Computed values

HfTaNb6 in Amm2, neutral Nb vacancy (site 4 of 4), 32-atom cell by DFT (PBEsol) → near-Fermi-level density of states (DOS, window half-width ≈ 0.4 eV) 1.330 states/eV per atom
tetragonal Nb₄N₃, magnesium-on-niobium substitution (Mg_Nb) (4-fold site), 1/20 substitution by DFT (PBEsol) → near-Fermi-level density of states (DOS, window half-width ≈ 0.4 eV) 0.410 states/eV per atom
La₂Ni₃GaGe₄ in P4̄m2, neutral antisite gallium on the lanthanum sublattice (Ga_La), 30-site supercell by DFT (PBEsol) → near-Fermi-level density of states (DOS, window half-width ≈ 0.4 eV) 0.454 states/eV per atom
Sr₂Au₃Al₆ in P31m, calcium-on-strontium substitution (Ca_Sr), 1/6 substitution by AM05 → near-Fermi-level density of states (DOS, window half-width ≈ 0.4 eV) 0.415 states/eV per atom
Ni3Al2ZnGa in C2/m by BLYP → near-Fermi-level density of states (DOS, window half-width ≈ 0.4 eV) 0.474 states/eV per atom
Ta₃Ru₄Al in P4/mmm by DFT (r2SCAN) → near-Fermi-level density of states (DOS, window half-width ≈ 0.4 eV) 0.524 states/eV per atom
Co₂AgAl₂ in R3m, neutral antisite aluminum on the silver sublattice (Al_Ag), 35-site supercell by DFT (r2SCAN) → near-Fermi-level density of states (DOS, window half-width ≈ 0.4 eV) 0.526 states/eV per atom, spin polarisation near the Fermi level -37.88 %, net spin magnetization integrated over the cell 20.14 Bohr magnetons, largest local magnetic moment (spin contribution) 1.699 Bohr magnetons
Ba₂Au₃Zn₄Ge in P4̄m2 by HISS → near-Fermi-level density of states (DOS, window half-width ≈ 0.4 eV) 0.366 states/eV per atom